First-principles data

InTlPtPd (space group Cmcm, No. 63) by PBEsol => magnetization M 0.00 μB per atom